r2SCAN+rVV10 gives ZrTaTe4 (P-3m1) a formation energy of -0.7 eV/atom.
r2SCAN meta-GGA predicts that Ta₁₂Al₈ON₃ (R32) (ISPIN = 1) has a formation energy of -0.8 eV/atom.
r2SCAN+U gives W7Sb(P2O7)8 (P-1) a formation energy of -2.3 eV/atom.
r2SCAN+rVV10 predicts that BaCuBi (P6₃/mmc) has a formation energy of -0.7 eV/atom.
r2SCAN meta-GGA gives AgHg₂AlSe₄ (I-42m) a formation energy of -0.5 eV/atom.
r2SCAN+rVV10 predicts that Y₅GeTe₅ (C2/m) has a formation energy of -1.6 eV/atom.
r2SCAN+rVV10 gives Li₉AgCd₂ (P-1) a formation energy of -0.1 eV/atom.
r2SCAN+rVV10 gives Na3GdI3Br3 (Cm) a formation energy of -1.7 eV/atom.
r2SCAN meta-GGA gives CaPtIn₅ (P4/mmm) a formation energy of -0.5 eV/atom.
BEEF-vdW predicts that CaGdO₂ (R-3m) has a formation energy of -2.9 eV/atom.
r2SCAN+rVV10 predicts that BiIn₂Se₄I (Pnma) has a formation energy of -0.6 eV/atom.
r2SCAN+rVV10 gives Li₂ZrI₆ (P-31m) a formation energy of -1.2 eV/atom.
HSE06 hybrid DFT predicts that AlSb₃O₆ (Cmc2₁) has a formation energy of -1.6 eV/atom.
r2SCAN meta-GGA predicts that Li₄CuAl₃O₈ (R-3m) has a formation energy of -2.5 eV/atom.
r2SCAN+rVV10 predicts that Ba2Mg15Al2 (C2/m) has a formation energy of -0.1 eV/atom.
r2SCAN+rVV10 gives Cd₂Te₃O₉ (P2₁/c) a formation energy of -1.3 eV/atom.